crystal	symmetry	theory	result
In2 Ir1 La1 Te1	P4/mmm	r²SCAN+rVV10	unscreened plasma energy of free electrons 2.67 eV; least unscreened plasma energy over polarisations 2.34 eV; lowest plasmon 10.81 eV; sunlight absorbed by an opaque piece 62 %; daylight through a 10 nm film 32 %; width of hyperbolic range 0.00 eV
Au3 Ca2 Ga6	P-62m	r²SCAN	unscreened plasma energy of free electrons 4.08 eV; least unscreened plasma energy over polarisations 3.46 eV; lowest plasmon 12.06 eV; plasmonic quality −ε1/ε2 at 633 nm 0.25; sunlight absorbed by an opaque piece 35 %; daylight through a 10 nm film 24 %
Rh3 Si1 Y4	Pmm2	r²SCAN	unscreened plasma energy of free electrons 2.27 eV; least unscreened plasma energy over polarisations 1.36 eV; lowest plasmon 13.36 eV; plasmonic quality −ε1/ε2 at 633 nm 0.13; sunlight absorbed by an opaque piece 41 %; daylight through a 10 nm film 22 %
Cu4 Sc1 Si4 Y2	Immm	r²SCAN	unscreened plasma energy of free electrons 3.16 eV; least unscreened plasma energy over polarisations 2.37 eV; lowest plasmon 15.96 eV; sunlight absorbed by an opaque piece 50 %; daylight through a 10 nm film 25 %; width of hyperbolic range 0.00 eV
Al2 Ga4 Sc3	C2/m	r²SCAN	unscreened plasma energy of free electrons 3.53 eV; least unscreened plasma energy over polarisations 3.29 eV; lowest plasmon 15.02 eV; sunlight absorbed by an opaque piece 43 %; daylight through a 10 nm film 22 %; width of hyperbolic range 0.00 eV
Hf2C	Pnma	r²SCAN	unscreened plasma energy of free electrons 3.33 eV; least unscreened plasma energy over polarisations 2.67 eV; lowest plasmon 18.43 eV; sunlight absorbed by an opaque piece 52 %; daylight through a 10 nm film 42 %; width of hyperbolic range 0.00 eV
Co9 Pd1 V2	P4/mmm	r²SCAN	unscreened plasma energy of free electrons 3.80 eV; least unscreened plasma energy over polarisations 3.34 eV; lowest plasmon 11.27 eV; plasmonic quality −ε1/ε2 at 633 nm 0.24; sunlight absorbed by an opaque piece 33 %; daylight through a 10 nm film 14 %
Ru3 Sc2 Si4	C2/c	r²SCAN	unscreened plasma energy of free electrons 1.11 eV; least unscreened plasma energy over polarisations 1.01 eV; lowest plasmon 20.42 eV; sunlight absorbed by an opaque piece 51 %; daylight through a 10 nm film 19 %; width of hyperbolic range 0.00 eV
Nd2MoC2	P42/mnm	r²SCAN	unscreened plasma energy of free electrons 2.03 eV; least unscreened plasma energy over polarisations 1.26 eV; sunlight absorbed by an opaque piece 49 %; daylight through a 10 nm film 31 %; mean interband ε2 from 800 to 2500 nm 32
B2 Nb2 Ru5 Y1	Cmmm	r²SCAN	unscreened plasma energy of free electrons 2.79 eV; least unscreened plasma energy over polarisations 2.44 eV; lowest plasmon 14.07 eV; sunlight absorbed by an opaque piece 45 %; daylight through a 10 nm film 13 %; width of hyperbolic range 0.00 eV
La2Zn2Al	Cmmm	r²SCAN	unscreened plasma energy of free electrons 3.99 eV; least unscreened plasma energy over polarisations 3.58 eV; lowest plasmon 12.29 eV; plasmonic quality −ε1/ε2 at 633 nm 0.18; sunlight absorbed by an opaque piece 39 %; daylight through a 10 nm film 24 %
Zn5 Zr3	Amm2	r²SCAN	unscreened plasma energy of free electrons 3.18 eV; least unscreened plasma energy over polarisations 2.85 eV; lowest plasmon 14.56 eV; plasmonic quality −ε1/ε2 at 633 nm 0.05; sunlight absorbed by an opaque piece 42 %; daylight through a 10 nm film 23 %
Ga2 Mg2 Sr1 Zn2	R-3m	r²SCAN	unscreened plasma energy of free electrons 4.32 eV; least unscreened plasma energy over polarisations 2.99 eV; lowest plasmon 11.83 eV; sunlight absorbed by an opaque piece 44 %; daylight through a 10 nm film 15 %; width of hyperbolic range 0.00 eV
In1 Mg1 Zr4	Cmmm	r²SCAN	unscreened plasma energy of free electrons 3.40 eV; least unscreened plasma energy over polarisations 2.58 eV; lowest plasmon 14.22 eV; plasmonic quality −ε1/ε2 at 633 nm 0.01; sunlight absorbed by an opaque piece 41 %; daylight through a 10 nm film 21 %
Ag2 Pd3 Se2	C2/m	r²SCAN	unscreened plasma energy of free electrons 3.14 eV; least unscreened plasma energy over polarisations 2.43 eV; lowest plasmon 12.64 eV; plasmonic quality −ε1/ε2 at 633 nm 0.14; sunlight absorbed by an opaque piece 47 %; daylight through a 10 nm film 37 %
Pt1 Rh1 Zr6	R-3	r²SCAN	unscreened plasma energy of free electrons 3.60 eV; least unscreened plasma energy over polarisations 3.41 eV; lowest plasmon 16.08 eV; plasmonic quality −ε1/ε2 at 633 nm 0.20; sunlight absorbed by an opaque piece 33 %; daylight through a 10 nm film 15 %